Within LDA, the (110) facet of Ta4Rh (I4/m, No. 87) (10.1 Å film) is found to have a density of states within about 0.2 eV of the Fermi level of 1.320 states/eV per atom.

Within PBEsol, the (110) facet of MnNiSn (F-43m, No. 216) (6.1 Å film) is found to have a density of states within about 0.2 eV of the Fermi level of 0.789 states/eV per atom and a largest spin moment on one atom of 3.761 μB.

The (100) facet of BaMnRuP2 (I-4m2, No. 119) (3.9 Å film) was studied in WC, where its density of states within about 0.2 eV of the Fermi level equals 0.746 states/eV per atom, its spin polarisation near the Fermi level equals -15.65 % and its largest spin moment on one atom equals 3.306 μB.

Within HSE06, Ti2GeSi3 (Pmm2) is found to have a density of states within about 0.2 eV of the Fermi level of 0.342 states/eV per atom.

Within PBEsol, the (10-11) surface of Ca4Ga2Al (R-3m) (8.7 Å film) is found to have a density of states within about 0.2 eV of the Fermi level of 1.216 states/eV per atom.

Within BLYP, IrCoGe4 (P4/mmm) is found to have a density of states within about 0.2 eV of the Fermi level of 0.411 states/eV per atom.

Within WC, the (110) surface of Sc2AsSb (P4/mmm) (8.4 Å film) is found to have a density of states within about 0.2 eV of the Fermi level of 0.152 states/eV per atom.

The (0001) surface of Ta4Mo (R-3m) (14.1 Å film) was studied in LDA, where its density of states within about 0.2 eV of the Fermi level equals 1.256 states/eV per atom.

The (11-20) surface of Cr2SbTe6 (P-31m) (3.5 Å film) was studied in r²SCAN (remark: not the ground state), where its density of states within about 0.2 eV of the Fermi level equals 0.292 states/eV per atom and its largest spin moment on one atom equals 3.798 μB.

RuIr5 (Cmmm) was studied in r2SCAN+SOC, where its density of states within about 0.2 eV of the Fermi level equals 0.852 states/eV per atom.

Within r²SCAN, the (11-20) facet of YHfN2 (R-3m, No. 166) (6.5 Å film) is found to have a density of states within about 0.2 eV of the Fermi level of 0.523 states/eV per atom.

Within PBEsol, the (010) facet of Au3Sn2Bi (P21/m, No. 11) (8.4 Å film) is found to have a density of states within about 0.2 eV of the Fermi level of 0.435 states/eV per atom.

The (110) surface of PdAuAgCu (P4mm) (4.0 Å film) was studied in PBEsol (remark: doubtful), where its density of states within about 0.2 eV of the Fermi level equals 0.372 states/eV per atom.

The (10-10) facet of MoNi3 (P63/mmc, No. 194) (8.7 Å film) was studied in BEEF-vdW, where its density of states within about 0.2 eV of the Fermi level equals 0.951 states/eV per atom.

The (010) facet of La2Cu2O5 (Pbam, No. 55) (10.4 Å film) was studied in HSE06, where its density of states within about 0.2 eV of the Fermi level equals 0.195 states/eV per atom.

Within WC, the (11-20) facet of Hf3ZrBi2As2 (P3m1, No. 156) (5.9 Å film) is found to have a density of states within about 0.2 eV of the Fermi level of 0.452 states/eV per atom.

Within HSE06, the (001) facet of Ni2SeTe2 (P-1, No. 2) (14.9 Å film) is found to have a density of states within about 0.2 eV of the Fermi level of 0.467 states/eV per atom.

The (110) facet of Y2PtAl (P4/mmm, No. 123) (7.5 Å film) was studied in PBEsol, where its density of states within about 0.2 eV of the Fermi level equals 0.809 states/eV per atom.

Within LDA, the (100) facet of ZrNi2Si2 (I4/mmm, No. 139) (11.2 Å film) is found to have a density of states within about 0.2 eV of the Fermi level of 0.763 states/eV per atom.

Within HSE06, the (10-11) surface of Ta12Cr (R-3m) (9.2 Å film) is found to have a density of states within about 0.2 eV of the Fermi level of 0.650 states/eV per atom.

The (110) facet of Ag3Cu7 (P4/mmm, No. 123) (4.0 Å film) was studied in PBEsol (remark: doubtful), where its density of states within about 0.2 eV of the Fermi level equals 0.280 states/eV per atom.

Within r2SCAN+SOC, the (10-10) surface of La2Pd6Al (P-3m1) (19.8 Å film) is found to have a density of states within about 0.2 eV of the Fermi level of 0.344 states/eV per atom.

Within optB88-vdW, the (010) surface of SrRhZn (Pnma) (9.0 Å film) is found to have a density of states within about 0.2 eV of the Fermi level of 0.440 states/eV per atom.

Within HSE06, the (10-10) facet of Y3Ag2Al (P-3m1, No. 164) (13.1 Å film) is found to have a density of states within about 0.2 eV of the Fermi level of 0.654 states/eV per atom.

Within HSE06, Cr2Hf2C3 (C2/m, No. 12) is found to have a density of states within about 0.2 eV of the Fermi level of 0.430 states/eV per atom.

Within PBEsol, the (100) facet of SrNiGeN (P4/nmm, No. 129) (3.8 Å film) (remark: doubtful) is found to have a density of states within about 0.2 eV of the Fermi level of 0.422 states/eV per atom.

The (100) facet of Mg2Pd (I4/mcm, No. 140) (9.5 Å film) was studied in r²SCAN, where its density of states within about 0.2 eV of the Fermi level equals 0.398 states/eV per atom.

The (010) facet of CoFe2Se4 (C2/m, No. 12) (6.9 Å film) was studied in BEEF-vdW, where its density of states within about 0.2 eV of the Fermi level equals 0.694 states/eV per atom, its spin polarisation near the Fermi level equals -10.83 % and its largest spin moment on one atom equals 1.830 μB.

Within BLYP, the (10-10) facet of MgSc2N (P63/mmc, No. 194) (13.9 Å film) is found to have a density of states within about 0.2 eV of the Fermi level of 0.990 states/eV per atom.

Within r²SCAN, the (001) surface of NdScGe (I4/mmm) (7.9 Å film) is found to have a density of states within about 0.2 eV of the Fermi level of 1.854 states/eV per atom, a spin polarisation near the Fermi level of 90.15 % and a largest spin moment on one atom of 3.420 μB.

The (010) facet of Ta2Ti3C5 (Immm, No. 71) (6.5 Å film) was studied in r²SCAN, where its density of states within about 0.2 eV of the Fermi level equals 0.275 states/eV per atom.

Within r²SCAN, Y5Pd4In (P4/mmm, No. 123) is found to have a density of states within about 0.2 eV of the Fermi level of 0.547 states/eV per atom.